Relaxed structures from a DFT study of these cases:
- Mo(CO)6 adsorbed on bare Ir(111)
- the reaction Mo(CO)6 → MoC4O4* + CO* + CO* (in which further bonds part too) on bare Ir(111)

They can include metastable forms and reference structures, such as a clean host or a free molecule. Learned potentials proposed many of the starting structures, and made any amorphous part.

A slab (C6Ir64MoO6), relaxed in r2SCAN+rVV10 with the first 32 atoms held:
77
Lattice="10.8437 0 0 -5.4218 9.3909 0 0 0 27.5" pbc="T T F"
Ir 0 1.565 6
Ir 2.711 1.565 6
Ir 5.422 1.565 6
Ir 8.133 1.565 6
Ir -1.356 3.913 6
Ir 1.356 3.913 6
Ir 4.066 3.913 6
Ir 6.777 3.913 6
Ir -2.711 6.261 6
Ir 0 6.261 6
Ir 2.711 6.261 6
Ir 5.422 6.261 6
Ir -4.066 8.608 6
Ir -1.356 8.608 6
Ir 1.356 8.608 6
Ir 4.066 8.608 6
Ir 1.356 0.783 8.214
Ir 4.066 0.783 8.214
Ir 6.777 0.783 8.214
Ir 9.488 0.783 8.214
Ir 0 3.13 8.214
Ir 2.711 3.13 8.214
Ir 5.422 3.13 8.214
Ir 8.133 3.13 8.214
Ir -1.356 5.478 8.214
Ir 1.356 5.478 8.214
Ir 4.066 5.478 8.214
Ir 6.777 5.478 8.214
Ir -2.711 7.826 8.214
Ir 0 7.826 8.214
Ir 2.711 7.826 8.214
Ir 5.422 7.826 8.214
Ir -0.001 0.001 10.391
Ir 2.709 0.002 10.394
Ir 5.419 0.002 10.392
Ir 8.13 0.001 10.392
Ir 1.353 2.349 10.394
Ir 4.064 2.349 10.393
Ir 6.776 2.35 10.393
Ir 9.486 2.35 10.393
Ir -0.003 4.697 10.394
Ir 2.709 4.697 10.394
Ir 5.419 4.698 10.391
Ir 8.13 4.697 10.394
Ir -1.358 7.044 10.391
Ir 1.354 7.045 10.393
Ir 4.064 7.045 10.394
Ir 6.775 7.045 10.391
Ir 0 1.563 12.569
Ir 2.712 1.564 12.571
Ir 5.424 1.564 12.569
Ir 8.132 1.564 12.569
Ir -1.355 3.912 12.571
Ir 1.356 3.913 12.572
Ir 4.068 3.913 12.569
Ir 6.776 3.912 12.569
Ir -2.71 6.262 12.568
Ir 0 6.261 12.569
Ir 2.712 6.261 12.57
Ir 5.424 6.26 12.569
Ir -4.067 8.607 12.569
Ir -1.353 8.606 12.569
Ir 1.356 8.609 12.569
Ir 4.068 8.61 12.569
O -1.364 3.933 15.649
O 2.716 1.557 15.665
O 2.71 6.275 15.666
C 2.214 2.424 16.215
C -0.367 3.924 16.209
C 2.212 5.408 16.22
Mo 1.35 3.915 17.336
C 0.501 2.463 18.52
C 3.024 3.913 18.53
C 0.515 5.364 18.53
O 0.03 1.659 19.178
O 3.95 3.917 19.196
O 0.054 6.165 19.198

A slab (C6Ir64MoO6), relaxed in r2SCAN+rVV10 with the first 32 atoms held:
77
Lattice="10.8437 0 0 -5.4218 9.3909 0 0 0 27.5" pbc="T T F"
Ir 0 1.565 6
Ir 2.711 1.565 6
Ir 5.422 1.565 6
Ir 8.133 1.565 6
Ir -1.356 3.913 6
Ir 1.356 3.913 6
Ir 4.066 3.913 6
Ir 6.777 3.913 6
Ir -2.711 6.261 6
Ir 0 6.261 6
Ir 2.711 6.261 6
Ir 5.422 6.261 6
Ir -4.066 8.608 6
Ir -1.356 8.608 6
Ir 1.356 8.608 6
Ir 4.066 8.608 6
Ir 1.356 0.783 8.214
Ir 4.066 0.783 8.214
Ir 6.777 0.783 8.214
Ir 9.488 0.783 8.214
Ir 0 3.13 8.214
Ir 2.711 3.13 8.214
Ir 5.422 3.13 8.214
Ir 8.133 3.13 8.214
Ir -1.356 5.478 8.214
Ir 1.356 5.478 8.214
Ir 4.066 5.478 8.214
Ir 6.777 5.478 8.214
Ir -2.711 7.826 8.214
Ir 0 7.826 8.214
Ir 2.711 7.826 8.214
Ir 5.422 7.826 8.214
Ir 2.699 0.011 10.407
Ir 5.412 0.001 10.386
Ir 8.151 0.005 10.389
Ir -1.356 2.349 10.38
Ir 1.373 2.335 10.413
Ir 4.047 2.34 10.399
Ir 6.78 2.351 10.385
Ir -2.695 4.694 10.407
Ir -0.002 4.684 10.419
Ir 2.699 4.684 10.404
Ir 5.418 4.695 10.393
Ir -1.364 7.04 10.383
Ir 1.35 7.04 10.382
Ir 4.077 7.046 10.382
Ir 6.769 7.042 10.375
Ir -5.415 9.377 10.363
Ir -0.016 1.595 12.528
Ir 5.454 1.556 12.558
Ir 8.096 1.587 12.552
Ir 4.075 3.947 12.564
Ir 6.743 3.886 12.567
Ir 5.424 6.23 12.553
Ir -2.712 6.271 12.634
Ir 0.049 6.314 12.559
Ir 2.723 6.282 12.561
Ir -4.037 8.577 12.629
Ir -1.335 8.606 12.558
Ir 1.381 8.612 12.56
Ir 1.36 3.938 12.654
Ir 4.054 8.602 12.67
Ir -1.343 3.914 12.824
Ir 2.765 1.59 12.887
C 0.017 0.038 13.93
C -1.98 5.334 14.215
C 3.232 1.365 14.647
Mo 0.444 2.547 14.877
O 0.126 0.309 15.137
C 0.974 4.422 15.276
O -1.933 5.468 15.38
O 3.647 1.166 15.704
C -1.331 2.748 15.72
O 1.279 5.449 15.7
O 8.483 2.734 16.223
C 1.228 2.392 16.763
O 1.65 2.379 17.819

A slab (C6Ir64MoO6), relaxed in r2SCAN+rVV10 with the first 32 atoms held:
77
Lattice="10.8437 0 0 -5.4218 9.3909 0 0 0 27.5" pbc="T T F"
Ir 0 1.565 6
Ir 2.711 1.565 6
Ir 5.422 1.565 6
Ir 8.133 1.565 6
Ir -1.356 3.913 6
Ir 1.356 3.913 6
Ir 4.066 3.913 6
Ir 6.777 3.913 6
Ir -2.711 6.261 6
Ir 0 6.261 6
Ir 2.711 6.261 6
Ir 5.422 6.261 6
Ir -4.066 8.608 6
Ir -1.356 8.608 6
Ir 1.356 8.608 6
Ir 4.066 8.608 6
Ir 1.356 0.783 8.214
Ir 4.066 0.783 8.214
Ir 6.777 0.783 8.214
Ir 9.488 0.783 8.214
Ir 0 3.13 8.214
Ir 2.711 3.13 8.214
Ir 5.422 3.13 8.214
Ir 8.133 3.13 8.214
Ir -1.356 5.478 8.214
Ir 1.356 5.478 8.214
Ir 4.066 5.478 8.214
Ir 6.777 5.478 8.214
Ir -2.711 7.826 8.214
Ir 0 7.826 8.214
Ir 2.711 7.826 8.214
Ir 5.422 7.826 8.214
Ir 2.709 0.002 10.391
Ir 5.419 0.001 10.393
Ir 8.13 0.002 10.392
Ir 10.841 0.002 10.393
Ir 1.353 2.348 10.394
Ir 4.064 2.348 10.394
Ir 6.776 2.349 10.392
Ir 9.485 2.349 10.392
Ir -0.003 4.697 10.394
Ir 2.709 4.697 10.394
Ir 5.42 4.697 10.394
Ir 8.13 4.697 10.393
Ir -1.357 7.044 10.391
Ir 1.352 7.045 10.394
Ir 4.065 7.045 10.394
Ir 6.775 7.045 10.391
Ir 0 1.564 12.57
Ir 2.712 1.565 12.57
Ir 5.423 1.564 12.57
Ir 8.133 1.565 12.57
Ir -1.356 3.912 12.57
Ir 1.357 3.913 12.569
Ir 4.067 3.913 12.569
Ir 6.779 3.912 12.57
Ir -2.71 6.26 12.567
Ir 0.001 6.26 12.569
Ir 2.712 6.26 12.569
Ir 5.423 6.26 12.569
Ir -4.066 8.608 12.568
Ir -1.354 8.608 12.567
Ir 1.356 8.609 12.57
Ir 4.067 8.609 12.57
O 2.722 1.161 15.71
O -0.342 6.435 15.695
O 5.759 6.449 15.699
C 2.72 0.151 16.244
C -1.213 6.94 16.237
C 6.633 6.949 16.239
Mo -2.708 7.807 17.352
C -2.711 6.135 18.544
C -4.152 8.648 18.546
C -1.257 8.631 18.549
O -2.711 5.212 19.215
O -4.95 9.115 19.214
O -0.455 9.085 19.222

A slab (C6Ir64MoO6), relaxed in r2SCAN+rVV10 with the first 32 atoms held:
77
Lattice="10.8437 0 0 -5.4218 9.3909 0 0 0 27.5" pbc="T T F"
Ir 0 1.565 6
Ir 2.711 1.565 6
Ir 5.422 1.565 6
Ir 8.133 1.565 6
Ir -1.356 3.913 6
Ir 1.356 3.913 6
Ir 4.066 3.913 6
Ir 6.777 3.913 6
Ir -2.711 6.261 6
Ir 0 6.261 6
Ir 2.711 6.261 6
Ir 5.422 6.261 6
Ir -4.066 8.608 6
Ir -1.356 8.608 6
Ir 1.356 8.608 6
Ir 4.066 8.608 6
Ir 1.356 0.783 8.214
Ir 4.066 0.783 8.214
Ir 6.777 0.783 8.214
Ir 9.488 0.783 8.214
Ir 0 3.13 8.214
Ir 2.711 3.13 8.214
Ir 5.422 3.13 8.214
Ir 8.133 3.13 8.214
Ir -1.356 5.478 8.214
Ir 1.356 5.478 8.214
Ir 4.066 5.478 8.214
Ir 6.777 5.478 8.214
Ir -2.711 7.826 8.214
Ir 0 7.826 8.214
Ir 2.711 7.826 8.214
Ir 5.422 7.826 8.214
Ir 2.71 0.001 10.375
Ir 5.428 0.012 10.374
Ir 8.132 0.018 10.396
Ir 10.832 0.017 10.383
Ir 1.34 2.348 10.386
Ir 4.079 2.357 10.398
Ir 6.794 2.36 10.435
Ir 9.467 2.362 10.449
Ir -0.013 4.687 10.393
Ir 2.719 4.681 10.406
Ir 5.43 4.695 10.384
Ir 8.134 4.677 10.428
Ir -4.058 7.033 10.376
Ir -1.363 7.028 10.381
Ir 1.349 7.043 10.375
Ir 4.066 7.048 10.375
Ir 1.382 3.899 12.549
Ir 0.015 6.297 12.547
Ir 2.709 6.268 12.549
Ir 5.422 6.301 12.534
Ir 1.33 8.571 12.547
Ir 4.095 8.572 12.546
Ir 0.039 1.54 12.567
Ir 2.709 1.545 12.557
Ir 5.399 1.503 12.553
Ir 4.03 3.929 12.584
Ir -2.716 6.293 12.564
Ir -4.054 8.607 12.557
Ir -1.365 8.605 12.558
Ir 6.747 3.907 12.68
Ir 8.146 1.499 12.894
Ir -1.316 3.933 12.891
C 5.85 3.871 14.505
C 8.255 0.786 14.601
C -0.631 4.36 14.556
O 4.663 4.01 14.733
Mo 7.715 3.378 15.148
O 8.379 0.107 15.532
O -0.042 4.688 15.498
C 7.566 5.093 16.103
C 6.462 2.405 16.318
O -3.375 6.108 16.63
C 8.911 2.885 16.744
O 5.711 1.832 16.964
O -1.362 2.63 17.695

A slab (C6Ir64MoO6), relaxed in r2SCAN+rVV10 with the first 32 atoms held:
77
Lattice="10.8437 0 0 -5.4218 9.3909 0 0 0 27.5" pbc="T T F"
Ir 0 1.565 6
Ir 2.711 1.565 6
Ir 5.422 1.565 6
Ir 8.133 1.565 6
Ir -1.356 3.913 6
Ir 1.356 3.913 6
Ir 4.066 3.913 6
Ir 6.777 3.913 6
Ir -2.711 6.261 6
Ir 0 6.261 6
Ir 2.711 6.261 6
Ir 5.422 6.261 6
Ir -4.066 8.608 6
Ir -1.356 8.608 6
Ir 1.356 8.608 6
Ir 4.066 8.608 6
Ir 1.356 0.783 8.214
Ir 4.066 0.783 8.214
Ir 6.777 0.783 8.214
Ir 9.488 0.783 8.214
Ir 0 3.13 8.214
Ir 2.711 3.13 8.214
Ir 5.422 3.13 8.214
Ir 8.133 3.13 8.214
Ir -1.356 5.478 8.214
Ir 1.356 5.478 8.214
Ir 4.066 5.478 8.214
Ir 6.777 5.478 8.214
Ir -2.711 7.826 8.214
Ir 0 7.826 8.214
Ir 2.711 7.826 8.214
Ir 5.422 7.826 8.214
Ir -0.005 0.009 10.382
Ir -1.353 2.361 10.388
Ir 1.349 2.36 10.382
Ir 4.06 2.357 10.382
Ir 6.781 2.354 10.376
Ir -2.694 4.686 10.395
Ir -0.013 4.683 10.443
Ir 2.687 4.706 10.419
Ir 5.417 4.698 10.384
Ir -4.065 7.044 10.381
Ir -1.351 7.029 10.391
Ir 1.356 7.019 10.432
Ir 4.047 7.033 10.391
Ir -2.693 9.389 10.41
Ir 0 9.375 10.393
Ir 2.709 9.387 10.374
Ir 8.11 1.542 12.547
Ir -2.751 6.268 12.539
Ir 5.467 6.264 12.549
Ir 1.393 8.653 12.544
Ir 0.031 1.541 12.555
Ir 2.71 1.587 12.561
Ir 5.421 1.578 12.556
Ir 1.365 3.897 12.635
Ir 4.086 3.882 12.559
Ir 6.755 3.909 12.551
Ir -0.019 6.324 12.648
Ir -4.071 8.616 12.556
Ir -1.384 8.648 12.593
Ir 4.084 8.642 12.552
Ir 2.763 6.269 12.843
Ir -1.363 3.883 12.852
C -1.792 3.247 14.529
C 3.526 6.281 14.522
C -0.406 6.992 14.566
O -1.004 8.001 14.831
Mo 0.627 5.248 14.982
O 8.746 2.759 15.528
O 4.117 6.303 15.513
C 1.58 3.662 15.886
C 1.445 6.449 16.325
O 2.092 2.805 16.436
C -0.796 5.098 16.352
O 1.818 7.182 17.122
O -1.599 5.118 17.168

A slab (C6Ir64MoO6), relaxed in r2SCAN+rVV10 with the first 32 atoms held:
77
Lattice="10.8437 0 0 -5.4218 9.3909 0 0 0 27.5" pbc="T T F"
Ir 0 1.565 6
Ir 2.711 1.565 6
Ir 5.422 1.565 6
Ir 8.133 1.565 6
Ir -1.356 3.913 6
Ir 1.356 3.913 6
Ir 4.066 3.913 6
Ir 6.777 3.913 6
Ir -2.711 6.261 6
Ir 0 6.261 6
Ir 2.711 6.261 6
Ir 5.422 6.261 6
Ir -4.066 8.608 6
Ir -1.356 8.608 6
Ir 1.356 8.608 6
Ir 4.066 8.608 6
Ir 1.356 0.783 8.214
Ir 4.066 0.783 8.214
Ir 6.777 0.783 8.214
Ir 9.488 0.783 8.214
Ir 0 3.13 8.214
Ir 2.711 3.13 8.214
Ir 5.422 3.13 8.214
Ir 8.133 3.13 8.214
Ir -1.356 5.478 8.214
Ir 1.356 5.478 8.214
Ir 4.066 5.478 8.214
Ir 6.777 5.478 8.214
Ir -2.711 7.826 8.214
Ir 0 7.826 8.214
Ir 2.711 7.826 8.214
Ir 5.422 7.826 8.214
Ir 0.001 0.015 10.393
Ir 2.702 0.014 10.386
Ir 5.42 0 10.375
Ir 8.142 0.015 10.381
Ir 4.046 2.349 10.383
Ir 6.79 2.345 10.377
Ir -1.339 2.355 10.429
Ir 1.333 2.359 10.449
Ir -2.707 4.689 10.385
Ir -0.002 4.675 10.435
Ir 2.695 4.687 10.396
Ir 5.418 4.693 10.375
Ir -4.05 7.043 10.406
Ir -1.357 7.028 10.399
Ir 1.348 7.033 10.374
Ir 4.064 7.049 10.375
Ir 4.112 3.906 12.546
Ir 6.742 3.893 12.534
Ir 2.73 6.302 12.547
Ir 5.414 6.258 12.549
Ir -4.042 8.593 12.549
Ir 4.043 8.578 12.547
Ir 2.752 1.544 12.568
Ir 5.429 1.555 12.556
Ir 8.102 1.554 12.564
Ir -2.743 6.285 12.585
Ir 0.042 6.311 12.553
Ir -1.339 8.62 12.558
Ir 1.354 8.618 12.558
Ir -1.366 3.941 12.679
Ir 0.002 1.521 12.891
Ir 1.419 3.935 12.892
C -1.782 4.736 14.507
C -0.024 0.713 14.554
C 2.09 4.204 14.598
O -2.494 5.696 14.732
Mo -0.423 3.366 15.146
O -0.013 0.041 15.498
O 2.734 4.438 15.532
C 8.861 2.636 16.102
C -0.197 4.939 16.314
O 7.934 2.209 16.624
C 0.605 2.58 16.74
O -0.063 5.881 16.95
O 1.114 2.213 17.69

A slab (C6Ir64MoO6), relaxed in r2SCAN+rVV10 with the first 32 atoms held:
77
Lattice="10.8437 0 0 -5.4218 9.3909 0 0 0 27.5" pbc="T T F"
Ir 0 1.565 6
Ir 2.711 1.565 6
Ir 5.422 1.565 6
Ir 8.133 1.565 6
Ir -1.356 3.913 6
Ir 1.356 3.913 6
Ir 4.066 3.913 6
Ir 6.777 3.913 6
Ir -2.711 6.261 6
Ir 0 6.261 6
Ir 2.711 6.261 6
Ir 5.422 6.261 6
Ir -4.066 8.608 6
Ir -1.356 8.608 6
Ir 1.356 8.608 6
Ir 4.066 8.608 6
Ir 1.356 0.783 8.214
Ir 4.066 0.783 8.214
Ir 6.777 0.783 8.214
Ir 9.488 0.783 8.214
Ir 0 3.13 8.214
Ir 2.711 3.13 8.214
Ir 5.422 3.13 8.214
Ir 8.133 3.13 8.214
Ir -1.356 5.478 8.214
Ir 1.356 5.478 8.214
Ir 4.066 5.478 8.214
Ir 6.777 5.478 8.214
Ir -2.711 7.826 8.214
Ir 0 7.826 8.214
Ir 2.711 7.826 8.214
Ir 5.422 7.826 8.214
Ir 0.004 0.017 10.396
Ir 2.709 0.01 10.387
Ir 5.419 0.004 10.384
Ir 8.136 0.003 10.382
Ir -1.343 2.333 10.382
Ir 1.346 2.355 10.408
Ir 4.058 2.365 10.4
Ir 6.779 2.359 10.388
Ir -2.712 4.703 10.392
Ir -0.006 4.689 10.41
Ir 2.707 4.685 10.409
Ir 5.408 4.688 10.402
Ir -1.352 7.036 10.405
Ir 1.343 7.028 10.399
Ir 4.063 7.044 10.388
Ir 6.775 7.044 10.391
Ir 2.721 1.55 12.56
Ir 5.439 1.557 12.558
Ir 8.126 1.565 12.55
Ir -1.368 3.909 12.569
Ir 1.355 3.925 12.578
Ir 6.788 3.908 12.569
Ir -2.715 6.272 12.605
Ir 2.728 6.28 12.552
Ir 5.434 6.285 12.557
Ir -4.049 8.593 12.555
Ir -1.352 8.642 12.556
Ir 1.367 8.636 12.551
Ir 4.056 8.6 12.559
Ir 0.006 1.551 12.8
Ir 4.078 3.918 12.802
Ir 0.016 6.306 12.767
C 0.022 1.526 14.632
C 4.068 3.919 14.636
Mo -1.358 5.139 14.834
C 0.215 6.645 14.763
O 0.877 7.349 15.425
C -2.644 6.477 15.512
C 8.256 3.73 15.614
O 0.032 1.518 15.78
O 4.063 3.924 15.783
O -3.377 7.25 15.944
O 7.592 2.947 16.12
C -0.468 4.983 16.648
O 0.064 4.906 17.654

A slab (C6Ir64MoO6), relaxed in r2SCAN+rVV10 with the first 32 atoms held:
77
Lattice="10.8437 0 0 -5.4218 9.3909 0 0 0 27.5" pbc="T T F"
Ir 0 1.565 6
Ir 2.711 1.565 6
Ir 5.422 1.565 6
Ir 8.133 1.565 6
Ir -1.356 3.913 6
Ir 1.356 3.913 6
Ir 4.066 3.913 6
Ir 6.777 3.913 6
Ir -2.711 6.261 6
Ir 0 6.261 6
Ir 2.711 6.261 6
Ir 5.422 6.261 6
Ir -4.066 8.608 6
Ir -1.356 8.608 6
Ir 1.356 8.608 6
Ir 4.066 8.608 6
Ir 1.356 0.783 8.214
Ir 4.066 0.783 8.214
Ir 6.777 0.783 8.214
Ir 9.488 0.783 8.214
Ir 0 3.13 8.214
Ir 2.711 3.13 8.214
Ir 5.422 3.13 8.214
Ir 8.133 3.13 8.214
Ir -1.356 5.478 8.214
Ir 1.356 5.478 8.214
Ir 4.066 5.478 8.214
Ir 6.777 5.478 8.214
Ir -2.711 7.826 8.214
Ir 0 7.826 8.214
Ir 2.711 7.826 8.214
Ir 5.422 7.826 8.214
Ir 2.713 0 10.382
Ir 8.117 0 10.412
Ir 10.833 0.006 10.392
Ir 4.062 2.346 10.386
Ir -1.358 2.354 10.396
Ir 1.343 2.368 10.409
Ir 6.786 2.353 10.389
Ir -2.703 4.705 10.418
Ir 0.009 4.691 10.407
Ir 2.697 4.694 10.388
Ir 5.428 4.696 10.384
Ir -4.055 7.04 10.391
Ir -1.358 7.033 10.397
Ir 1.346 7.044 10.395
Ir 4.061 7.05 10.389
Ir 0.008 9.377 10.399
Ir 2.744 6.263 12.549
Ir 0.046 1.521 12.609
Ir 8.061 1.543 12.6
Ir 2.724 1.553 12.559
Ir 5.411 1.576 12.559
Ir 4.095 3.907 12.554
Ir 6.763 3.907 12.573
Ir -1.351 3.959 12.615
Ir -0.012 6.247 12.552
Ir 5.403 6.253 12.556
Ir -4.072 8.625 12.552
Ir -1.373 8.63 12.551
Ir 4.08 8.602 12.571
Ir 1.392 3.918 12.815
Ir -2.729 6.277 12.803
Ir 1.346 8.588 12.795
Mo 9.419 2.304 14.647
C 1.642 4.036 14.625
C -2.894 6.474 14.62
C 1.276 8.306 14.607
O -3.037 6.627 15.748
O 1.232 8.075 15.73
C -0.089 1.288 15.758
C 7.917 1.714 15.84
O 1.833 4.113 15.756
C -1.27 3.831 15.943
O 0.682 0.704 16.37
O 7.039 1.45 16.525
O -1.138 4.68 16.699

A slab (C6Ir64MoO6), relaxed in r2SCAN+rVV10 with the first 32 atoms held:
77
Lattice="10.8437 0 0 -5.4218 9.3909 0 0 0 27.5" pbc="T T F"
Ir 0 1.565 6
Ir 2.711 1.565 6
Ir 5.422 1.565 6
Ir 8.133 1.565 6
Ir -1.355 3.913 6
Ir 1.355 3.913 6
Ir 4.066 3.913 6
Ir 6.777 3.913 6
Ir -2.711 6.261 6
Ir 0 6.261 6
Ir 2.711 6.261 6
Ir 5.422 6.261 6
Ir -4.066 8.608 6
Ir -1.355 8.608 6
Ir 1.355 8.608 6
Ir 4.066 8.608 6
Ir 1.355 0.783 8.213
Ir 4.066 0.783 8.213
Ir 6.777 0.783 8.213
Ir 9.488 0.783 8.213
Ir 0 3.13 8.213
Ir 2.711 3.13 8.213
Ir 5.422 3.13 8.213
Ir 8.133 3.13 8.213
Ir -1.356 5.478 8.213
Ir 1.355 5.478 8.213
Ir 4.066 5.478 8.213
Ir 6.777 5.478 8.213
Ir -2.711 7.826 8.213
Ir 0 7.826 8.213
Ir 2.711 7.826 8.213
Ir 5.422 7.826 8.213
Ir 2.708 0.002 10.392
Ir 5.419 0 10.392
Ir 8.131 0.001 10.391
Ir 10.841 0.001 10.393
Ir 1.353 2.348 10.393
Ir 4.065 2.349 10.392
Ir 6.775 2.35 10.393
Ir 9.486 2.349 10.394
Ir -0.002 4.697 10.394
Ir 2.708 4.698 10.391
Ir 5.419 4.697 10.393
Ir 8.13 4.697 10.393
Ir -1.357 7.045 10.393
Ir 1.353 7.045 10.393
Ir 4.064 7.044 10.391
Ir 6.774 7.044 10.391
Ir 0.001 1.564 12.57
Ir 2.713 1.564 12.568
Ir 5.422 1.564 12.569
Ir 8.133 1.563 12.568
Ir -1.355 3.913 12.572
Ir 1.357 3.913 12.568
Ir 4.065 3.912 12.568
Ir 6.778 3.912 12.57
Ir -2.711 6.261 12.568
Ir 0.001 6.261 12.57
Ir 2.713 6.259 12.568
Ir 5.422 6.262 12.568
Ir -4.064 8.606 12.568
Ir -1.355 8.609 12.569
Ir 1.357 8.61 12.568
Ir 4.065 8.607 12.568
O 0.005 1.553 15.651
O 6.781 3.909 15.671
O -0.01 6.281 15.652
C -0.485 2.421 16.21
C 7.78 3.907 16.225
C -0.496 5.408 16.208
Mo -1.336 3.913 17.336
C 8.686 2.462 18.541
C 0.362 3.932 18.497
C -2.179 5.358 18.532
O 1.309 3.946 19.132
O 8.226 1.662 19.212
O -2.652 6.157 19.194
